- MoO(OH)I2* → MoO2I2* + H* on Mo(111): harmonic transition-state theory on r2SCAN+rVV10//rev-vdW-DF2 (remark: the same calculation in rev-vdW-DF2 missed its lab check on barriers; a bond is so stretched that an adsorbate may be little more than its pieces; the barrier may be far too high, as the path may not begin at the reactant's lowest pose) log10 of the reverse rate constant in s⁻¹ at 300 °C, per site at unit coverages -10.4
- AlHF* → AlF* + H* on Ru(0001): harmonic transition-state theory on RPBE//rev-vdW-DF2 log10 of the reverse rate constant in s⁻¹ at 300 °C, per site at unit coverages 12.5
- surface step MoO2Br2* + SiI3* → MoO2Br* + SiBrI3* on the silicon-terminated (112) face of tetragonal MoSi2: harmonic transition-state theory on RPBE//rev-vdW-DF2 (remark: the surface itself rearranges; further bonds break past the saddle) log10 of the reverse rate constant in s⁻¹ at 300 °C, per site at unit coverages 8.5
- reaction of adsorbed Ti(CH3)Cl3 with adsorbed H to form adsorbed Ti(CH3)Cl2 and adsorbed HCl on the Si-terminated (111) surface of TiSi2 in the C54 structure: harmonic transition-state theory on rev-vdW-DF2 (remark: this method missed its lab check on barriers; a pose that displaces a surface atom is lower) log10 of the reverse rate constant in s⁻¹ at 300 °C, per site at unit coverages 10.0